Computed values

formula, space group, functional, theoretical band-gap energy [eV]
V2W2CN, I-4m2, DFT (r2SCAN), 0.00